crystal	space group	theory	mean Bader charge (Sr) [e]	mean Bader charge (Au) [e]	mean Bader charge (Ge) [e]
monoclinic Au₅Ge₂Sr₄	P2/m, No. 10	DFT-r2SCAN	1.42	-0.90	-0.58